[r²SCAN+DMFT at 600 K with a fixed double counting, paramagnetic] FeSiB (No. 12), double counting: fixed, kelvin: 600: paramagnet's gap by DMFT = 0.0 eV
[r²SCAN+DMFT at 600 K with a fixed double counting, paramagnetic] Mg2MnGa3 (No. 63), double counting: fixed, kelvin: 600: paramagnet's gap by DMFT = 0.0 eV, paramagnet's largest lasting local moment along one axis by DMFT = 1.72 μB, largest instantaneous local moment along one axis by DMFT = 2.55 μB
[r²SCAN+DMFT at 600 K with a fixed double counting, paramagnetic] ZrMnSi (No. 62), double counting: fixed, kelvin: 600: paramagnet's gap by DMFT = 0.0 eV, largest instantaneous local moment along one axis by DMFT = 2.63 μB
[r²SCAN+DMFT at 600 K, paramagnetic] CuCo2O4 (Imma), double counting: following, kelvin: 600: paramagnet's gap by DMFT = 2.1 eV, paramagnet's largest lasting local moment along one axis by DMFT = 2.78 μB, largest instantaneous local moment along one axis by DMFT = 2.82 μB [expt.: CuCo2O4 (spinel, Fd-3m): optical gap 1.38 eV (powder, direct transition, 32 nm crystallites, diffuse reflectance)]
[r²SCAN+DMFT at 600 K with a fixed double counting, paramagnetic] Fe6Ge2B (No. 189), double counting: fixed, kelvin: 600: paramagnet's gap by DMFT = 0.0 eV
[r²SCAN+DMFT at 600 K, paramagnetic] InIrO4 (P21/c), double counting: following, kelvin: 600: paramagnet's gap by DMFT = 0.0 eV
[r²SCAN+DMFT at 600 K with a fixed double counting, paramagnetic] Fe3Ge2 (No. 166), double counting: fixed, kelvin: 600: paramagnet's gap by DMFT = 0.0 eV, paramagnet's largest lasting local moment along one axis by DMFT = 1.31 μB
[r²SCAN+DMFT at 600 K with a fixed double counting, paramagnetic] Co2TaGa (No. 225), double counting: fixed, kelvin: 600: paramagnet's gap by DMFT = 0.0 eV
[r²SCAN+DMFT at 600 K with a fixed double counting, paramagnetic] CoBe3 (No. 139), double counting: fixed, kelvin: 600: paramagnet's gap by DMFT = 0.0 eV
[r²SCAN+DMFT at 600 K with a fixed double counting, paramagnetic] MnCoAs (Pnma), double counting: fixed, kelvin: 600: paramagnet's gap by DMFT = 0.0 eV, paramagnet's largest lasting local moment along one axis by DMFT = 3.29 μB, largest instantaneous local moment along one axis by DMFT = 3.51 μB
[r²SCAN+DMFT at 600 K, paramagnetic] CaCrO3 (No. 62), double counting: following, kelvin: 600: paramagnet's gap by DMFT = 0.0 eV, paramagnet's largest lasting local moment along one axis by DMFT = 1.77 μB, largest instantaneous local moment along one axis by DMFT = 2.27 μB
[r²SCAN+DMFT at 600 K with a fixed double counting, paramagnetic] hcp Fe, double counting: fixed, kelvin: 600: paramagnet's gap by DMFT = 0.0 eV [expt.: Fe (phase not stated): band gap 0 eV (a metal, no gap)]